Relaxed structures from a DFT study of interstitial H near the interface of ZrO2/SiO2 on Si(001)

They can include metastable forms and reference structures, such as a clean host or a free molecule. Learned potentials proposed many of the starting structures, and made any amorphous part.

A periodic cell (H5O130Si122Zr33, charge -1), relaxed in r2SCAN:
290
Lattice="10.8885 0 0 0 10.8885 0 1.0815 -0.3679 38.1182" pbc="T T T"
O 2.851 2.704 0.184
Si 4.031 3.83 0.291
O 8.31 8.093 0.262
Si 9.459 9.243 0.311
Si 1.585 1.705 0.421
Si 1.981 7 0.392
Si 4.086 9.345 0.416
Si 7.191 6.946 0.523
Si 7.518 1.776 0.573
Si 9.184 3.558 0.627
Si 2.818 0.017 1.619
Si 0.238 8.114 1.577
Si 8.476 0.001 1.744
Si 5.673 2.752 1.659
Si 3.025 5.431 1.74
Si 8.301 5.357 1.823
Si 5.617 8.17 1.762
Si 0.099 2.733 1.873
Si 4.266 1.347 2.983
Si 9.777 6.765 3.026
Si 1.527 9.505 3.021
Si 1.557 4.127 3.091
Si 4.332 6.777 3.149
Si 7.022 9.548 3.067
Si 9.778 1.272 3.221
Si 6.919 4.072 3.178
Si 5.619 0.003 4.404
Si 2.925 2.707 4.393
Si 8.394 8.142 4.392
Si 2.906 8.163 4.411
Si 8.342 2.682 4.467
Si 0.21 5.46 4.465
Si 0.251 10.81 4.517
Si 5.638 5.439 4.554
Si 1.602 1.346 5.812
Si 6.972 1.337 5.807
Si 4.244 4.053 5.824
Si 9.727 4.066 5.803
Si 1.561 6.819 5.808
Si 7.049 6.81 5.828
Si 4.278 9.518 5.789
Si 9.727 9.473 5.82
Si 8.354 -0.029 7.141
Si 2.944 -0.007 7.188
Si 0.209 2.702 7.159
Si 5.629 2.705 7.166
Si 2.903 5.445 7.161
Si 8.386 5.426 7.191
Si 11.086 8.134 7.191
Si 5.655 8.165 7.165
Si 9.709 1.336 8.505
Si 1.554 4.091 8.523
Si 6.992 4.059 8.528
Si 4.287 6.784 8.521
Si 1.562 9.504 8.529
Si 7.02 9.521 8.535
Si 4.307 1.356 8.554
Si 9.736 6.784 8.569
Si 5.687 0.002 9.901
Si 11.049 -0.044 9.862
Si 8.341 2.684 9.884
Si 2.947 2.761 9.871
Si 5.642 5.422 9.895
Si 11.09 5.419 9.919
Si 2.943 8.156 9.888
Si 8.36 8.153 9.913
Si 1.553 1.358 11.111
Si 9.675 4.061 11.234
Si 4.346 9.513 11.232
Si 7.02 1.337 11.322
Si 4.31 4.082 11.309
Si 1.578 6.797 11.253
Si 6.982 6.791 11.261
Si 9.699 9.514 11.303
Si 2.96 0.064 12.44
Si 11.053 2.634 12.475
Si 8.33 5.436 12.619
Si 2.958 5.493 12.643
Si 11.103 8.151 12.616
Si 8.322 -0.059 12.735
Si 5.672 2.708 12.699
Si 5.672 8.16 12.668
Si 1.523 4.02 13.753
Si 1.661 9.587 13.786
Si 4.271 1.291 13.972
Si 9.775 1.304 13.973
Si 9.726 6.794 13.972
Si 7.003 4.097 14.081
Si 4.247 6.898 14.088
Si 6.994 9.46 14.194
Si 2.618 2.499 15.113
Si 10.933 5.164 15.116
Si 0.55 0.164 15.206
Si 8.72 2.944 15.245
Si 3.27 8.753 15.263
Si 5.087 10.379 15.282
Si 5.839 5.748 15.362
Si 8.236 7.828 15.503
O 1.56 1.371 15.648
O 9.839 4.064 15.717
O 7.055 6.745 15.805
H 0.838 5.795 16.193
O 3.05 3.314 16.449
O 8.179 2.172 16.578
O 11.192 10.227 16.603
H 5.363 -0.076 16.681
O 2.482 8.632 16.726
O 5.091 5.411 16.768
O 8.908 8.093 16.982
Si 1.28 9.347 17.582
O 6.484 3.574 17.913
Si 2.583 3.372 18.002
O 10.02 5.912 18.015
Si 7.858 2.728 18.071
O 1.064 3.982 18.107
Si 5.308 4.654 18.176
Si 9.776 7.501 18.237
O 11.22 8.231 18.262
O 9.229 3.477 18.545
O 2.653 1.887 18.607
O 3.824 4.194 18.678
Si 10.502 4.505 18.692
O 1.966 10.252 18.728
O 7.429 1.537 19.045
O 5.931 5.584 19.34
Si 2.06 0.747 19.576
O 8.992 7.752 19.656
O 11.448 1.249 19.951
O 6.631 10.114 20.042
Si 7.519 0.57 20.329
O 10.742 4.772 20.253
O 9.113 0.267 20.489
O 2.945 0.568 20.907
Si 6.389 5.219 20.859
Si 10.378 1.031 21.124
O 7.839 4.565 21.099
Si 9.203 8.024 21.254
Zr 5.964 8.838 21.395
O 5.306 4.172 21.495
O 6.378 6.689 21.556
O 10.406 8.969 21.566
O 7.074 1.228 21.724
O 3.265 5.759 21.733
O 10.025 2.427 21.929
Zr 9.732 4.482 21.884
O 4.108 8.239 21.893
O 9.334 6.622 22.111
O 7.875 8.625 22.078
O 2.884 3.141 22.207
O 1.528 7.657 22.241
Si 3.913 4.371 22.261
O 11.018 0.285 22.413
Si 3.011 7.184 22.445
O 5.313 10.341 22.659
Zr 3.187 1.028 22.838
O 11.315 4.818 23.203
Zr 0.673 9.222 23.19
Zr 7.6 6.671 23.402
O 2.564 9.954 23.362
Zr 6.59 0.872 23.64
O 4.908 1.988 23.694
O 1.621 1.805 23.811
O 3.869 4.605 23.912
O 6.48 5.045 23.906
O 8.872 4.887 23.993
Zr 10.438 1.543 24.067
O 8.42 2.012 24.083
O 3.352 7.22 24.111
O 5.887 7.661 24.088
Zr 1.867 3.829 24.235
Zr 4.419 9.228 24.247
Zr 10.433 6.023 24.841
O 11.465 7.837 24.769
O 10.643 10.606 24.833
O 8.738 7.472 24.871
O 6.249 10.156 24.977
Zr 7.521 3.64 25.134
Zr 5.04 5.959 25.078
O 3.73 0.317 25.168
O 11.004 3.105 25.337
O 1.4 5.477 25.556
O 6.6 1.69 25.652
Zr 4.553 2.217 25.86
O 2.725 3.033 25.991
O 5.598 4.032 26.027
Zr 2.143 7.316 26.136
O 3.733 8.758 26.148
O 6.712 6.282 26.425
O 3.772 6.035 26.622
O 8.599 9.773 26.622
O 9.798 6.008 26.714
Zr 6.795 -0.239 26.89
Zr 8.303 7.599 26.901
Zr 10.515 10.426 26.92
O 1.486 0.797 26.989
O 8.009 3.762 27.031
O 1.292 9.135 26.998
O 9.93 1.483 27.12
Zr 3.036 10.464 27.053
Zr 0.952 2.748 27.271
O 4.729 0.867 27.469
O 6.496 8.82 27.71
Zr 6.508 4.917 28.025
O 9.978 7.966 28.145
O 1.886 6.866 28.176
O 7.29 1.13 28.319
O 10.402 3.947 28.333
Zr 8.906 2.495 28.545
O 2.271 3.769 28.453
O 4.923 3.644 28.56
Zr 3.37 5.48 28.64
O 8.035 6.192 28.677
Zr 9.977 5.891 28.922
O 5.228 6.39 28.995
O 2.834 9.654 29.013
O 10.615 10.367 29.001
Zr 0.847 8.54 29.134
Zr 5.615 1.855 29.379
O 0.876 1.911 29.492
O 7.313 3.476 29.558
Zr 5.801 8.334 29.598
O 5.434 10.509 29.824
O 3.717 1.508 30.034
O 11.093 6.979 30.275
Zr 2.337 2.985 30.391
O 9.24 1.871 30.45
O 2.878 5.145 30.516
O 7.447 8.2 30.544
Zr 3.607 10.349 30.714
Zr 10.896 0.518 30.761
O 9.565 4.681 30.935
O 0.948 9.433 31.015
O 4.495 8.516 31.144
O 5.866 2.47 31.424
Zr 7.938 3.254 31.587
O 1.898 0.984 31.774
O 1.071 3.747 31.857
Si 7.789 8.415 32.118
O 3.561 3.453 32.207
Si 10.599 4.56 32.168
O 7.066 4.929 32.268
O 9.257 7.884 32.382
Zr 11.28 7.954 32.372
O 7.547 9.975 32.438
O 9.939 0.143 32.503
O 2.414 7.288 32.484
Si 4.823 2.593 32.678
Zr 2.574 5.305 32.655
O 7.845 1.726 32.844
O 11.229 5.881 32.826
O 3.007 9.851 32.786
O 6.615 7.582 32.944
O 4.203 1.122 33.017
Si 8.445 0.257 33.113
Si 2.686 0.496 33.144
O 4.772 6.002 33.22
O 9.787 3.637 33.28
Si 6.411 5.961 33.294
Zr 4.222 8.111 33.346
O 5.437 3.272 34.033
O 11.199 8.761 34.194
H 5.108 9.524 34.212
O 1.896 0.796 34.49
O 2.389 5.156 34.627
O 8.288 0.061 34.735
O 7.216 5.806 34.711
Si 9.995 3.45 34.929
O 3.367 7.563 35.083
O 11.509 2.888 35.302
O 3.492 2.51 35.542
O 8.803 2.51 35.459
O 9.652 4.91 35.527
O 9.242 7.471 35.475
Si 1.953 1.948 35.629
Si 5.117 2.769 35.558
Si 10.743 8.13 35.591
Si 7.83 1.234 35.742
O 6.221 1.568 35.741
Si 8.492 6.051 35.682
Si 2.391 6.401 35.653
O 11.778 6.946 35.965
O 5.425 3.783 36.814
O 10.802 9.206 36.846
O 1.857 1.249 37.099
O 2.806 5.82 37.13
O 8.184 0.761 37.246
O 7.857 5.978 37.185
H 5.819 9.545 37.328
H 10.765 3.625 37.428
O 4.088 7.83 38.087

A periodic cell (H5O130Si122Zr33, charge -1), relaxed in r2SCAN:
290
Lattice="10.8885 0 0 0 10.8885 0 1.0815 -0.3679 38.1182" pbc="T T T"
O 3.011 8.187 0.004
O 8.32 8.085 0.254
Si 9.466 9.238 0.329
Si 1.583 1.712 0.436
O 2.856 2.697 0.354
Si 2.005 6.968 0.421
Si 4.062 3.781 0.517
Si 7.191 6.939 0.498
Si 4.082 9.337 0.469
Si 7.48 1.772 0.603
Si 9.157 3.537 0.649
Si 0.239 8.085 1.591
Si 2.798 0.004 1.651
Si 8.457 -0.014 1.751
Si 5.686 2.69 1.816
Si 8.275 5.344 1.827
Si 3.001 5.414 1.839
Si 5.62 8.142 1.779
Si 0.07 2.709 1.888
Si 9.758 6.744 3.039
Si 1.516 9.481 3.046
Si 4.244 1.292 3.063
Si 1.516 4.104 3.138
Si 7.014 9.526 3.087
Si 9.755 1.255 3.241
Si 6.933 4.066 3.244
Si 4.323 6.779 3.197
Si 2.901 2.687 4.433
Si 8.385 8.123 4.412
Si 5.608 -0.044 4.455
Si 8.348 2.67 4.515
Si 0.176 5.438 4.5
Si 2.899 8.16 4.453
Si 0.234 10.793 4.534
Si 5.628 5.432 4.594
Si 1.582 1.325 5.844
Si 6.962 1.318 5.833
Si 1.546 6.8 5.828
Si 4.268 9.493 5.844
Si 9.715 9.455 5.841
Si 4.229 4.037 5.851
Si 9.717 4.049 5.855
Si 7.042 6.799 5.862
Si 2.931 -0.02 7.221
Si 8.345 -0.045 7.165
Si 5.617 2.688 7.188
Si 11.09 2.684 7.197
Si 2.89 5.429 7.185
Si 8.371 5.412 7.227
Si 5.647 8.143 7.206
Si 11.076 8.118 7.211
Si 9.698 1.318 8.532
Si 4.296 1.344 8.58
Si 6.976 4.041 8.554
Si 1.549 4.075 8.551
Si 4.275 6.761 8.55
Si 9.728 6.771 8.593
Si 1.549 9.486 8.553
Si 7.013 9.508 8.562
Si 11.039 -0.061 9.886
Si 5.678 -0.01 9.923
Si 2.942 2.748 9.897
Si 8.329 2.668 9.905
Si 5.629 5.403 9.921
Si 11.082 5.405 9.94
Si 2.933 8.14 9.909
Si 8.354 8.141 9.936
Si 1.546 1.343 11.128
Si 9.666 4.046 11.249
Si 4.336 9.499 11.248
Si 7.01 1.323 11.344
Si 4.302 4.066 11.336
Si 1.569 6.783 11.274
Si 6.973 6.778 11.277
Si 9.69 9.5 11.326
Si 2.953 0.05 12.456
Si 11.045 2.62 12.487
Si 8.323 5.424 12.63
Si 11.096 8.139 12.635
Si 5.665 2.692 12.72
Si 2.95 5.479 12.661
Si 5.664 8.148 12.681
Si 8.314 -0.072 12.753
Si 1.514 4.006 13.765
Si 1.655 9.575 13.802
Si 4.265 1.275 13.989
Si 9.77 1.292 13.986
Si 9.718 6.78 13.985
Si 6.999 4.087 14.091
Si 4.24 6.886 14.098
Si 6.984 9.449 14.207
Si 2.611 2.485 15.12
Si 10.927 5.153 15.126
Si 0.546 0.154 15.219
Si 8.718 2.939 15.247
Si 3.266 8.737 15.274
Si 5.079 10.364 15.3
Si 5.834 5.738 15.366
Si 8.225 7.817 15.507
O 1.554 1.361 15.67
O 9.836 4.054 15.735
O 7.047 6.733 15.825
H 0.835 5.786 16.201
O 3.051 3.308 16.451
O 8.17 2.166 16.579
O 11.186 10.214 16.616
H 5.354 -0.094 16.701
O 2.476 8.61 16.738
O 5.079 5.396 16.768
O 8.902 8.09 16.985
Si 1.274 9.329 17.586
O 6.479 3.569 17.93
Si 2.58 3.364 18
O 10.007 5.901 18.013
Si 7.853 2.721 18.068
O 1.059 3.969 18.107
Si 5.298 4.647 18.175
Si 9.769 7.492 18.232
O 11.216 8.216 18.273
O 2.653 1.877 18.603
O 9.225 3.464 18.554
O 3.818 4.185 18.686
Si 10.497 4.495 18.683
O 1.963 10.235 18.732
O 7.425 1.521 19.031
O 5.921 5.589 19.334
Si 2.057 0.736 19.565
O 8.982 7.745 19.651
O 11.447 1.241 19.944
O 6.631 10.1 20.031
O 10.743 4.77 20.245
Si 7.518 0.557 20.312
O 9.111 0.257 20.482
Si 6.388 5.217 20.846
O 2.943 0.559 20.897
Si 10.375 1.026 21.113
O 7.838 4.564 21.088
Si 9.201 8.022 21.244
Zr 5.961 8.827 21.381
O 5.307 4.166 21.482
O 6.377 6.685 21.547
O 10.405 8.964 21.559
O 7.07 1.223 21.703
O 3.265 5.756 21.722
O 10.027 2.424 21.918
Zr 9.73 4.478 21.866
O 4.102 8.237 21.89
O 9.334 6.62 22.102
O 7.872 8.622 22.07
O 2.88 3.139 22.19
Si 3.913 4.366 22.242
O 1.522 7.644 22.242
O 11.011 0.278 22.405
Si 3.007 7.178 22.438
O 5.306 10.338 22.641
Zr 3.184 1.02 22.819
O 11.317 4.827 23.186
Zr 0.67 9.218 23.182
O 2.559 9.949 23.348
Zr 7.603 6.672 23.388
Zr 6.591 0.864 23.611
O 4.908 1.985 23.664
O 1.619 1.803 23.792
O 3.87 4.597 23.896
O 6.48 5.046 23.88
O 8.875 4.889 23.981
Zr 10.439 1.532 24.054
O 8.424 2 24.06
O 3.352 7.214 24.104
O 5.885 7.661 24.07
Zr 1.865 3.828 24.206
Zr 4.415 9.225 24.229
Zr 10.443 6.028 24.818
O 8.754 7.482 24.844
O 11.475 7.841 24.772
O 10.655 10.598 24.829
O 6.255 10.15 24.952
O 3.729 0.315 25.146
Zr 7.526 3.636 25.1
Zr 5.04 5.957 25.053
O 11.003 3.109 25.311
O 1.404 5.476 25.544
O 6.601 1.688 25.62
Zr 4.552 2.22 25.81
O 2.725 3.031 25.964
O 5.607 4.033 25.998
Zr 2.149 7.314 26.134
O 3.738 8.761 26.142
O 6.723 6.297 26.389
O 3.781 6.033 26.61
O 8.61 9.783 26.597
O 9.804 6.021 26.695
Zr 6.805 -0.228 26.852
Zr 8.318 7.614 26.869
Zr 10.528 10.421 26.915
O 1.494 0.799 26.974
O 8.028 3.777 26.988
O 1.308 9.138 27.004
Zr 3.042 10.467 27.047
O 9.943 1.48 27.097
Zr 0.952 2.751 27.231
O 4.746 0.871 27.425
O 6.515 8.827 27.686
Zr 6.525 4.933 27.98
O 9.998 7.983 28.118
O 1.902 6.871 28.183
O 7.306 1.145 28.273
O 10.412 3.957 28.301
O 2.265 3.772 28.42
Zr 8.927 2.502 28.524
O 4.922 3.678 28.508
Zr 3.386 5.473 28.627
O 8.034 6.233 28.651
Zr 9.974 5.897 28.889
O 5.238 6.403 28.974
O 2.815 9.703 29.03
O 10.62 10.364 29.01
Zr 0.853 8.543 29.142
Zr 5.62 1.883 29.282
O 0.848 1.9 29.484
O 7.335 3.514 29.487
Zr 5.825 8.333 29.556
O 5.453 10.512 29.782
O 3.709 1.511 29.935
Zr 2.326 2.959 30.335
O 11.06 6.978 30.265
O 9.231 1.875 30.425
O 2.9 5.113 30.505
O 7.431 8.243 30.581
Zr 3.664 10.4 30.698
Zr 10.867 0.507 30.771
O 9.572 4.669 30.902
O 4.483 8.523 31.088
O 0.903 9.392 31.052
O 5.866 2.477 31.268
Zr 7.904 3.291 31.541
O 1.91 0.9 31.752
O 1.068 3.711 31.829
Si 10.599 4.536 32.138
O 3.515 3.329 32.171
O 7.081 5.019 32.163
Si 7.72 8.448 32.163
O 2.447 7.219 32.425
O 9.188 7.901 32.438
Zr 11.188 7.921 32.367
O 9.867 0.121 32.492
O 7.455 9.994 32.534
Si 4.859 2.522 32.564
Zr 2.581 5.173 32.641
O 4.284 0.995 32.774
O 7.832 1.765 32.769
O 11.249 5.86 32.778
O 3.09 9.823 32.893
O 6.515 7.623 32.969
Si 8.388 0.306 33.14
Si 2.74 0.5 33.121
O 4.75 5.96 33.101
Zr 4.079 7.989 33.178
O 9.817 3.65 33.28
Si 6.402 5.954 33.263
O 5.547 3.178 33.806
O 11.241 8.769 34.17
O 2.089 0.952 34.481
O 2.41 5.258 34.587
O 7.318 5.842 34.614
O 8.185 0.195 34.754
Si 10.118 3.508 34.929
O 3.458 7.614 35.045
O 11.658 3.022 35.259
H 5.113 4.786 35.269
O 9.019 2.513 35.503
Si 5.229 3.335 35.535
O 9.735 4.973 35.496
O 9.299 7.514 35.454
Si 2.135 2.129 35.626
O 3.609 2.771 35.557
Si 8.552 6.087 35.647
Si 10.792 8.177 35.599
O 6.348 2.023 35.716
Si 2.466 6.46 35.663
Si 7.831 1.428 35.765
O 11.867 7.031 35.971
O 10.82 9.234 36.863
O 1.966 1.353 37.057
O 2.864 5.84 37.117
O 7.889 6.013 37.131
O 5.569 3.815 37.163
O 8.114 0.844 37.255
H 10.744 3.588 37.445
H 5.809 9.541 37.376

A periodic cell (H5O130Si122Zr33, charge -1), relaxed in r2SCAN:
290
Lattice="10.8885 0 0 0 10.8885 0 1.0815 -0.3679 38.1182" pbc="T T T"
O 2.887 2.756 0.215
O 8.347 8.134 0.245
Si 4.084 3.864 0.284
Si 9.481 9.3 0.279
Si 1.631 1.743 0.436
Si 2.033 7.055 0.385
Si 4.138 9.398 0.444
Si 7.238 6.98 0.52
Si 7.552 1.812 0.598
Si 9.222 3.592 0.637
Si 0.272 8.166 1.55
Si 2.862 0.064 1.639
Si 5.711 2.794 1.675
Si 3.069 5.473 1.726
Si 8.515 0.036 1.753
Si 8.343 5.396 1.828
Si 5.666 8.203 1.768
Si 0.137 2.768 1.881
Si 4.306 1.391 3
Si 9.819 6.814 3.017
Si 1.557 9.541 3.019
Si 1.599 4.17 3.085
Si 4.368 6.814 3.149
Si 7.062 9.584 3.075
Si 9.816 1.308 3.228
Si 6.957 4.115 3.186
Si 5.655 0.037 4.412
Si 2.958 2.749 4.399
Si 2.937 8.198 4.41
Si 8.432 8.176 4.395
Si 0.286 -0.044 4.521
Si 8.376 2.717 4.472
Si 0.247 5.5 4.458
Si 5.669 5.477 4.559
Si 1.633 1.383 5.815
Si 7.006 1.372 5.813
Si 4.276 4.091 5.83
Si 9.761 4.105 5.801
Si 7.082 6.846 5.831
Si 1.593 6.854 5.809
Si 9.76 9.508 5.825
Si 4.308 9.552 5.791
Si 8.384 0.004 7.146
Si 2.972 0.025 7.19
Si 0.236 2.736 7.16
Si 5.657 2.737 7.17
Si 2.931 5.479 7.165
Si 8.415 5.458 7.192
Si 0.227 8.165 7.194
Si 5.683 8.198 7.167
Si 9.736 1.369 8.509
Si 1.58 4.122 8.525
Si 7.019 4.09 8.53
Si 4.313 6.816 8.525
Si 1.588 9.536 8.532
Si 7.046 9.554 8.537
Si 4.332 1.387 8.557
Si 9.762 6.815 8.57
Si 5.709 0.031 9.903
Si 11.072 -0.016 9.866
Si 8.363 2.712 9.887
Si 2.969 2.789 9.874
Si 11.111 5.446 9.92
Si 5.664 5.45 9.898
Si 2.965 8.184 9.891
Si 8.382 8.181 9.914
Si 1.574 1.387 11.115
Si 9.695 4.088 11.237
Si 4.366 9.542 11.234
Si 7.039 1.364 11.325
Si 4.33 4.109 11.312
Si 1.597 6.824 11.254
Si 7.003 6.819 11.263
Si 9.718 9.541 11.306
Si 2.977 0.089 12.444
Si 11.069 2.658 12.479
Si 2.973 5.516 12.645
Si 8.347 5.46 12.622
Si 11.119 8.173 12.619
Si 8.338 -0.036 12.737
Si 5.687 2.731 12.702
Si 5.688 8.186 12.669
Si 1.537 4.043 13.758
Si 1.675 9.61 13.785
Si 4.286 1.315 13.978
Si 9.787 1.328 13.976
Si 9.74 6.816 13.977
Si 7.017 4.122 14.082
Si 4.259 6.925 14.085
Si 7.006 9.484 14.196
Si 2.627 2.517 15.117
Si 10.944 5.183 15.123
Si 0.559 0.18 15.206
Si 8.728 2.965 15.249
Si 3.278 8.773 15.267
Si 5.098 10.4 15.288
Si 5.844 5.77 15.36
Si 8.242 7.848 15.502
O 1.571 1.385 15.649
O 9.851 4.082 15.722
O 7.06 6.766 15.807
H 0.85 5.812 16.201
O 3.049 3.325 16.459
O 8.175 2.192 16.578
O 11.196 10.24 16.6
H 5.377 -0.056 16.688
O 2.481 8.642 16.726
O 5.083 5.433 16.761
O 8.911 8.113 16.981
Si 1.278 9.358 17.582
O 6.476 3.601 17.905
Si 2.575 3.384 18.01
O 10.019 5.923 18.009
Si 7.844 2.746 18.07
O 1.055 3.99 18.113
Si 5.295 4.675 18.169
Si 9.772 7.512 18.236
O 11.215 8.246 18.266
O 9.217 3.49 18.547
O 2.648 1.902 18.623
O 3.815 4.213 18.677
Si 10.492 4.516 18.692
O 1.968 10.263 18.726
O 7.399 1.561 19.044
O 5.909 5.606 19.337
Si 2.053 0.754 19.583
O 8.971 7.746 19.648
O 11.436 1.246 19.951
O 6.602 10.124 20.019
Si 7.496 0.575 20.315
O 10.722 4.785 20.255
O 9.092 0.265 20.448
O 2.931 0.569 20.917
Si 6.361 5.228 20.854
Si 10.347 1.026 21.105
O 7.81 4.572 21.086
Si 9.173 8.017 21.248
Zr 5.941 8.849 21.377
O 5.285 4.174 21.491
O 10.383 8.957 21.549
O 6.344 6.691 21.563
O 7.067 1.213 21.723
O 3.247 5.76 21.727
O 9.988 2.421 21.908
Zr 9.698 4.477 21.875
O 4.092 8.242 21.915
O 9.297 6.62 22.113
O 7.845 8.629 22.063
O 2.866 3.146 22.212
O 1.507 7.654 22.227
Si 3.896 4.375 22.264
O 10.96 0.27 22.402
Si 2.988 7.181 22.445
O 5.303 10.335 22.653
Zr 3.16 1.027 22.854
O 11.277 4.818 23.189
Zr 11.532 9.214 23.175
O 2.528 9.948 23.347
Zr 7.559 6.661 23.403
Zr 6.569 0.871 23.641
O 4.892 1.988 23.695
O 1.568 1.805 23.774
O 3.842 4.612 23.913
O 6.447 5.04 23.931
Zr 10.394 1.53 24.045
O 8.834 4.88 23.986
O 8.386 2.02 24.081
O 3.316 7.214 24.111
O 5.857 7.649 24.115
Zr 1.837 3.827 24.21
Zr 4.393 9.22 24.234
O 11.421 7.829 24.749
Zr 10.393 6.015 24.827
O 10.601 10.599 24.83
O 8.694 7.47 24.867
O 6.202 10.166 24.988
O 3.68 0.321 25.134
Zr 5.006 5.954 25.106
Zr 7.493 3.639 25.16
O 10.956 3.096 25.313
O 1.358 5.469 25.539
O 6.581 1.691 25.66
Zr 4.526 2.207 25.864
O 2.688 3.004 25.939
O 5.559 4.024 26.051
Zr 2.1 7.318 26.111
O 3.696 8.757 26.131
O 6.67 6.271 26.458
O 3.718 6.04 26.635
O 8.547 9.787 26.622
O 9.743 5.989 26.698
Zr 6.741 -0.208 26.907
Zr 8.258 7.609 26.894
Zr 10.467 10.408 26.91
O 1.439 0.787 26.971
O 1.255 9.133 26.976
Zr 2.999 10.463 27.028
O 9.883 1.464 27.136
O 7.97 3.75 27.062
Zr 0.899 2.736 27.219
O 4.706 0.83 27.439
O 6.461 8.825 27.715
Zr 6.476 4.896 28.061
O 1.804 6.86 28.144
O 9.948 7.975 28.09
O 10.381 3.934 28.302
O 7.243 1.147 28.353
O 2.27 3.755 28.358
Zr 8.891 2.481 28.589
O 4.905 3.642 28.608
Zr 3.306 5.514 28.661
O 8.007 6.199 28.701
Zr 9.946 5.877 28.879
O 5.171 6.39 29.027
O 2.81 9.633 28.981
O 10.604 10.33 29.021
Zr 0.826 8.527 29.117
Zr 5.601 1.875 29.478
O 11.704 1.89 29.471
O 7.315 3.482 29.597
Zr 5.784 8.336 29.588
O 3.653 1.461 29.949
O 5.401 10.495 29.852
Zr 2.31 2.998 30.257
O 10.976 7.007 30.259
O 2.506 5.244 30.435
O 9.203 1.794 30.48
O 7.416 8.244 30.58
Zr 3.558 10.348 30.684
Zr 10.882 0.479 30.759
O 9.638 4.544 30.921
O 1.014 9.35 31.035
O 4.421 8.477 31.093
O 5.921 2.388 31.503
O 3.915 3.687 31.528
Zr 7.917 3.206 31.641
O 1.894 0.857 31.757
O 1.157 3.557 31.927
Si 10.677 4.427 32.147
Si 7.749 8.412 32.155
O 7.117 4.954 32.269
Zr 11.219 7.837 32.32
O 9.208 7.848 32.422
O 9.931 0.023 32.484
O 2.46 7.192 32.486
Zr 2.664 5.07 32.646
O 7.494 9.954 32.563
Si 4.679 2.791 32.668
O 11.295 5.784 32.732
O 4.14 1.262 32.939
O 7.936 1.707 32.932
O 3.219 9.893 32.907
O 6.551 7.588 32.969
Si 2.704 0.527 33.145
Si 8.479 0.218 33.164
O 4.777 5.939 33.214
Zr 4.061 7.98 33.197
O 9.859 3.588 33.312
Si 6.425 5.945 33.309
H 3.291 3.392 33.529
O 5.522 3.316 34.011
O 11.234 8.697 34.139
O 1.927 0.816 34.502
O 2.352 5.305 34.615
O 7.243 5.824 34.721
O 8.379 0.036 34.795
Si 10.082 3.458 34.955
O 3.415 7.676 35.072
O 11.607 2.934 35.336
O 8.917 2.502 35.516
Si 5.209 2.787 35.532
O 9.7 4.928 35.516
O 9.275 7.485 35.466
Si 2.038 1.968 35.645
O 3.605 2.45 35.616
Si 10.762 8.177 35.58
O 6.311 1.58 35.698
Si 8.534 6.06 35.681
Si 2.42 6.509 35.656
Si 7.916 1.244 35.763
O 11.833 7.066 36.06
O 5.512 3.784 36.809
O 10.772 9.29 36.807
O 1.909 1.264 37.114
O 2.892 5.897 37.105
O 7.906 5.995 37.187
O 8.204 0.781 37.283
H 10.804 3.658 37.438
H 5.872 9.605 37.356
O 4.137 7.895 38.094
